First-principles data

compound  symmetry  case  method  remark  result
orthorhombic InCdBr₃  Pnma, #62  (001) facet, film 15.1 angstroms in thickness  GGA-PBEsol  -  IP 5.55 eV
Cs4BeAs2  R-3m  -  LDA  -  reciprocal of the direction-averaged inverse hole effective mass 0.944 m_e; G_VRH 6.95 GPa; Young's modulus (Voigt–Reuss–Hill average) 18.32 GPa; elastic tensor component C11 27.90 GPa; elastic tensor component C12 14.36 GPa; elastic tensor component C13 7.34 GPa
orthorhombic Si₄C₃Ge  Amm2, #38  neutral germanium-site vacancy (VGe), 32 atoms per supercell, pure elements as reference  LDA  doubtful: it includes the strain energy of another functional's geometry  defect formation energy -0.56 eV
AcScTeO6  P312  -  EV93  -  conduction-band effective mass 0.62 m_e